Calculated properties

* non-crystalline Hf2Si2O5N2, reaction Si-N + HF → Si-F + H-N of one molecule with one Si-N bond, at one 1.78 Å bond picked for a low transition state and for a low product, with the attacked Si bonded to 3 O and 1 N, and the leaving N to 3 Si at angles of 116° and 120° to the bond: r²SCAN+rVV10 (remark: this method missed its lab check on reaction energies; a learned potential made the glass; the search is unsure in glasses with a metal; the molecule splits at another bond first) free energy of reaction (each gas at 1 bar, 25 °C) -2.06 eV, free energy of reaction (each gas at 1 bar, 400 °C) -1.47 eV, free energy of reaction (each gas at 1 bar, 900 °C) -0.71 eV
* the reaction Co(CH2CHCH2)(CO)3(g) + Si2H6(g) → CoSi2(s) + CH3CHCH2(g) + 3 CO(g) + 5/2 H2(g): ωB97M(2) with measured sublimation enthalpies and rev-vdW-DF2's formation energy of the solid (remark: the same calculation in ωB97M-V missed its lab check) reaction enthalpy at 298 K 1.34 eV
* free-standing (100)-cut slab of Pbca TiO2 (brookite) containing 6 layers of metal atoms, 9.2 × 5.4 × 5.1 Å cell setting, each surface with 1 × (2 N in place of 3 O) per 28 Å² cell: HSE06 on r²SCAN+rVV10 geometries (remark: not checked against measurements; these methods wrongly put other TiO2 phases below rutile) energy relative to the bulk rutile (P42/mnm) phase and free NH3 and H2O at 0 K 987.1 meV per cation, energy of the crystal that it was cut from relative to the bulk rutile (P42/mnm) phase -41.7 meV per cation
* NH2/OH/NH-terminated amorphous Si2N2O (1.7, 3.4 and 3.4 groups/nm², respectively), reaction N-H* + B2H6 → N-B2H5* + H2, supercell area 1.18 nm², p_gas = 10 Pa: transition-state theory on HSE06-D3(BJ)//r²SCAN+rVV10 (remark: r2SCAN+rVV10 missed its lab check on sticking probabilities; a lower path may exist; its edge-sharing tetrahedra may be unusually reactive; one patch of a glass that a learned potential made; other bonds change too; the slab has a lower form; with estimated vibrations) log10 of the net rate per site in s⁻¹, ignoring competing reactions (150 °C) -9.9, log10 of the net rate per site in s⁻¹, ignoring competing reactions (250 °C) -7.8, log10 of the net rate per site in s⁻¹, ignoring competing reactions (350 °C) -6.4, log10 of the net rate per site in s⁻¹, ignoring competing reactions (450 °C) -5.3
* wurtzite AlN with In on 33.3% of the cation sites, (0001) film at +2% biaxial strain, one quasi-random Al32In16N48 cell, single domain: r²SCAN+rVV10 (remark: not checked against measurements) elastic constant C11 299 GPa, elastic constant C12 106 GPa, elastic constant C13 100 GPa, elastic constant C33 287 GPa, elastic constant C44 94 GPa
* interstitial N2 in a-InGaZnO with In:Ga:Zn = 2:1:2, site beside a cavity, molecular N2 when q = 0, no metal–N bond at either end, n-type limit with E_F at the CBM, vs. N2 gas: DFT-HSE06 (remark: a learned potential made the glass; not checked against measurements; without dispersion; one site in one model) formation energy (charge 0) 0.45 eV
* electron-impact ion-pair dissociation of gas-phase [ZnF2]2 into ZnF2⁺ and ZnF2⁻: B2GP-PLYP-D3(BJ)//ωB97X-D3(BJ) (remark: not checked against measurements) thermochemical threshold energy at 0 K 14.13 eV
* amorphous SiO2 surface with an OH density of 4.1 nm⁻², reaction O-H* + MoO2Cl2 → O-MoO2Cl* + HCl at a full inhibitor layer of pinacolborane (bound by HBpin + H* → BC6H12O2* + H2; 2.8 per nm²), less one molecule per cell,, A = 1.45 nm² per cell: optB88-vdW//r²SCAN+rVV10 (remark: not checked against measurements; one patch of a glass that a learned potential made; the slab has a lower form) transition-state energy (relative to the separated reactants) -0.05 eV, activation barrier (from the adsorbed state) 0.73 eV, reaction energy (from the separated reactants to the adsorbed products) -0.36 eV, reaction energy (from the separated reactants to the separated products) 0.10 eV
* Ti at the (21-31) twin interface of hcp Ru, on a Ru site at a distance of 2.2 Å from the grain boundary plane, 1 solute atom per 0.93 nm² of boundary: DFT-r2SCAN (remark: this method missed its lab check) segregation energy from a substitutional site in bulk Ru (negative if bound) -0.42 eV
* third transition state in the aqueous cleavage of the Si-As bond of Si(OH)3-AsH2 (a cluster model of arsenic-doped silicon) by HF, 3 further explicit waters, etchant at 1 mol/L, associative path; at this point: 2 H transfers: B3LYP-D4/C-PCM Si-As distance (bond to the leaving group) 3.892 Å, magnitude of the imaginary frequency 540 cm-1
* 2-atom Ru cluster on TiN(111), with a full layer of O in the places of the next N, and H on one O in three, unreacted adsorbed state: RPBE (remark: the same calculation in r2SCAN+rVV10 missed its lab check; rests on an intact structure that is metastable against reacting with the surface; an idealized termination) energy of the heaped or upright form less the flat-lying form 0.04 eV
* the reaction CH3N* → CH3* + N* on Al-terminated θ-CuAl2(001): rev-vdW-DF2 (remark: not checked against measurements) reaction energy (each species adsorbed separately) -0.11 eV
* wurtzite BeO in P63mc, substitutional S impurity at the O site (S_O): DFT-HSE06 (remark: the host's gap may be too narrow) transition level above valence band (0/-2) 8.93 eV, transition level below conduction band (0/-2) 0.64 eV
* AlN (wurtzite), biaxially strained (-3%) (0001) film, monodomain state: DFT-PBEsol (remark: not checked against measurements) piezoelectric constant e33 1.08 C/m², piezoelectric constant e31 -0.80 C/m², piezoelectric constant e15 -0.56 C/m², piezoelectric constant e31,f of a clamped film -1.07 C/m²
* amorphous InGaZnO4 of low density (4.75 g/cm³), 10 non-hydroxyl O atoms (those within 4 Å of the defect) at interstitial H (charge -1; as a hydroxyl; nearest metals Zn at 2.6 Å, In at 2.7 Å, Ga at 2.7 Å, Zn at 2.8 Å and Ga at 2.9 Å): DFT-r2SCAN (remark: not checked against measurements; a learned potential made the glass; metals trap two of the electrons, and in HSE06 such forms are almost never as stable as charge +1; includes a lasting rearrangement of the glass; without the cell's charged background, about 0.2 eV higher per unit of positive charge) mean initial-state O 1s binding-energy shift (relative to the same atoms without the defect) -0.35 eV
* gas-phase electron-impact dissociative ionization RhBr(CO)2 + e⁻ → Br⁺ + Rh(CO)2 + 2e⁻: PBE0-D3(BJ)//ωB97X-D3(BJ) (remark: not checked against measurements) thermochemical threshold energy at 0 K 14.94 eV
* trivalent silicon defect bonded to three Si atoms near the interface of Al2O3/SiO2 on Si(001), 0.7 Å into the Si from interface 4, the lower (001) face of Si against SiO2, Fermi level at the VBM of Si, against H2 molecules: DFT-r2SCAN (remark: one site in one model; not checked against measurements) formation energy from the H-passivated site (charge +1) 1.27 eV, formation energy from the H-passivated site (charge 0) 1.04 eV, formation energy from the H-passivated site (charge -1) 1.66 eV
* the aqueous equilibrium [Zr(OH)4(H2O)2] + HCO3⁻ + H⁺ ⇌ [Zr(CO3)(OH)2(H2O)3] + H2O, ligand, in any protonation state: carbonate: DLPNO-CCSD(T)/CBS//B3LYP-D4 plus ωB97M-V/SMD solvation with no outer waters and a literature proton hydration energy (remark: not checked against measurements, and ωB97M-V/SMD's mean absolute error on binding constants is 8.1 log units) log10 of the equilibrium constant at 25 °C 13.6
* Σ21 (541)[-111] symmetric tilt grain boundary in fcc Cu: DFT-r2SCAN (remark: this method missed its lab check) grain boundary energy 0.861 J/m², excess volume per area 0.26 Å
* bare W(110), reaction HfCp(NMe2)3 → C11H22HfN3* + H* (by C-H scission; HfCp(NMe2)3 = (cyclopentadienyl)tris(dimethylamido)hafnium) at a full inhibitor layer of 3-hexyne (bound by hexyne → C6H9* + ½ H2; 3.4 per nm²), less one molecule per cell,, 1.48 nm² cell: rev-vdW-DF2//r²SCAN+rVV10 (remark: not checked against measurements) transition-state energy (relative to the separated reactants) 0.10 eV, activation barrier (from the adsorbed state) 1.13 eV, shift of the transition-state energy by the inhibitor (inhibited less uninhibited surface, each at its best site) 2.77 eV, reaction energy (from the separated reactants to the adsorbed products) -0.37 eV
* amorphous Si3N4 with 4.3 NH2 and 4.3 NH per nm², reaction [C5HF6O2]* + MoCl5 → Cl* + [C5HF6O2]MoCl4 at a full inhibitor layer of hexafluoroacetylacetone (enol) (bound by Hhfac + NH2* → C5HO2F6* + NH3; 1.7 per nm²), less one molecule per cell,, 1.16 nm² cell: r²SCAN+rVV10 (remark: one patch of a glass that a learned potential made; other bonds change too; the slab has a lower form) Bader charge of the reacting Si atom at the transition state 3.12 e, Bader charge of the reacting O atom at the transition state -1.20 e, Bader charge of the reacting Mo atom at the transition state 1.88 e, Bader charge of the reacting Cl atom at the transition state -0.74 e
* amorphous In2O3 (a-In2O3), In atom (with a share of the trapped electrons; neighbours O at 2.11, 2.24, 2.24 and 2.27 Å; nearest metal In at 2.87 Å; 3.12 Å from the defect) at interstitial H (charge -1; as a hydroxyl; nearest metals In at 2.6 Å, In at 2.7 Å, In at 3.0 Å, In at 3.1 Å and In at 3.2 Å): DFT-r2SCAN (remark: a learned potential made the glass; it may ionize in a larger cell; metals trap two of the electrons, and in HSE06 such forms are almost never as stable as charge +1; includes a lasting rearrangement of the glass) gain of s electrons in the atom's sphere (relative to the same atom without the defect) 0.10
* amorphous HfO2 surface with an OH density of 6.7 nm⁻², trimethoxy(propyl)silane adsorbed, A = 1.19 nm² per cell: HSE06-D3(BJ)//r²SCAN+rVV10 (remark: not checked against measurements; one patch of a glass that a learned potential made) molecular adsorption energy (negative if bound) -1.63 eV
* cubic diamond (C), Se on a lattice site (Se_C): r²SCAN with HSE06 band edges (remark: an unsure finite-size correction; such peaks were too low in GaN) emission peak if radiative (hole capture at charge +1) 2.21 eV